First-principles data

HSE run on NiHo2B4O10 [P2_1/c] (remark: 4f levels left out) finished: computed smallest valence-to-conduction band separation at the same k-point = 5.68 eV
HSE run on Ba11Os4O24 [I41/a] finished: computed smallest valence-to-conduction band separation at the same k-point = 1.34 eV
r²SCAN run on Rb2CeCu3F12 [Cm] finished: computed smallest valence-to-conduction band separation at the same k-point = 0.85 eV
HSE run on SrRbCsI4 [I4mm] finished: computed smallest valence-to-conduction band separation at the same k-point = 4.71 eV, computed band gap including spin-orbit coupling = 4.39 eV, computed Eg^dir (with SOC) = 4.39 eV
r2SCAN+rVV10 run on C17H15NO [P-1] finished: computed smallest valence-to-conduction band separation at the same k-point = 3.12 eV
HSE run on CCOC [I4/mmm] finished: computed smallest valence-to-conduction band separation at the same k-point = 3.74 eV
HSE run on AuBaKS2 [P2/c] finished: computed smallest valence-to-conduction band separation at the same k-point = 3.35 eV, computed band gap including spin-orbit coupling = 3.05 eV, computed Eg^dir (with SOC) = 3.26 eV
r²SCAN run on AgGeF6 [P-1] finished: computed smallest valence-to-conduction band separation at the same k-point = 1.21 eV